Calculations on MnNiS2O8 (P-3m1) with HSEsol (remark: doubtful) yield an electron effective mass m* of 4.87 m0.
With r2SCAN meta-GGA, we obtain for Cd4O2SeS (I-4) an electron effective mass m* of 0.08 m0.
Calculations on CoFCl (P21/m) with HSE06 hybrid DFT (remark: doubtful) yield an electron effective mass m* of 8.01 m0.
Calculations on Hf3TiS8 (R-3m) with r2SCAN meta-GGA yield an electron effective mass m* of 0.34 m0.